alpha-cristobalite SiO2 (101) surface, single silanol coverage 4.9 /nm², reaction O-MoCl4* + AlHMe2 → O-MoHCl3* + AlMe2Cl (ligand swap with a co-reactant; following O-H* + MoCl5 → O-MoCl4* + HCl; the grafted Mo is bonded to one O of the surface), slab model with a 1.63 nm² lateral cell / HSE06-D3(BJ)//r2SCAN+rVV10 with a ωB97M-V cluster correction (remark: not checked against measurements; a lower path may exist) / activation energy from the adsorbed state 0.03 eV / relative energy of the transition state (zero = separated reactants) -1.77 eV / energy barrier of the reverse surface reaction, from adsorbed products 0.41 eV / overall reaction barrier, maximum energy rise from any state to a subsequent state, including product desorption 1.14 eV
zinc oxide, Cu_Zn-Li_i associate, lowest-energy structure taken separately for each charge / DD-r2SCAN (remark: not checked against measurements) / (+/0) CTL above the VBM 2.30 eV / linear pressure coefficient of ε(+1/0) − E_VBM 17 meV/GPa / pressure coefficient of the (+1/0) transition level relative to the conduction band, as depth below the CBM -2 meV/GPa
gas-phase oxidative addition MoCp2 + CH4 → MoH(CH3)Cp2 / ωB97X-D3(BJ) / Mo Hirshfeld charge (first reactant) 0.36 e / C–H interatomic distance for the bond undergoing reaction in the second reactant 1.10 angstrom / Mayer bond order of the second reactant's reacting carbon–hydrogen bond 1.00 / Hirshfeld charge on C in the second reactant -0.17 e
acetylacetone (enol) adsorbed on hydroxylated bixbyite Y2O3(111), with 3.1 bridging OH per nm², undissociated, 0.52 molecules/nm² / r2SCAN+rVV10 (remark: at best metastable, as a reacted form is lower in r2SCAN+rVV10) / deformation energy of the surface 1.39 eV / energy cost of distorting the adsorbate from its free geometry to its adsorbed geometry 2.25 eV / adsorbate-surface interaction energy relative to the deformed fragments -5.25 eV / ΔEc,nl on adsorption (nonlocal dispersion term) -0.49 eV
Si(100)-p(2×2) (clean, buckled dimers), surface Si atom (bonded to 3 Si, and to Cl of the adsorbate; 0.4 Å below the adsorbate-free surface's top heavy atom; one of 2 alike) beside intact adsorbed AlMeCl2, areal coverage of 0.85 per square nanometer / r2SCAN ΔSCF on r2SCAN+rVV10 geometries (remark: its lab check passed, but had no case like this; at best metastable, as a reacted form is lower) / BE(Si 2p3/2) relative to E_vac of the surface prior to adsorption (single-line experimental calibration) 105.10 eV / XPS chemical shift of Si 2p3/2 from the substrate component 0.85 eV / initial-state part of BE(Si 2p3/2) − BE(substrate Si 2p3/2) 0.84 eV / final-state term of ΔEB(Si 2p3/2) relative to the substrate peak 0.01 eV
Ti:Hf0.5Zr0.5O2 in the non-polar Pbcn phase, 3.12% Ti on cation sites, σ = 0, single SQS configuration, Zr16Hf15TiO64 / r2SCAN+rVV10 / cell volume per cation 36.46 Å3
the second intermediate in the aqueous cleavage of the Si-N bond of Si(NHSiH3)2(OH)-NHSiH3 (a cluster model of silicon nitride) by water (helped by H2PO4⁻), 3 further explicit waters, etchant at 1 mol/L, associative path; at this point: adduct / B3LYP-D4/C-PCM / length of the Si–N bond to the leaving group 2.152 angstrom
aqueous Si-O scission with NH2O⁻ as the etching species (Si(OSiH3)F2-OSiH3 cluster for SiO2), 3 extra explicit H2O, [etchant] = 1 M, associative pathway / r2SCAN-D4/SMD//B3LYP-D4 (remark: this method missed its lab check) / maximum Gibbs energy rise from the reactants or any minimum to a later transition state at 25 °C 61.7 kJ/mol / log10(k_Eyring/s⁻¹) per bond at 25 °C with 1 mol/L etchant 2.0